Computed values

Q: What does DFT (r2SCAN) give for YCu intermetallic (Cmcm)?
A: The net magnetic moment is 0.00 μB/atom.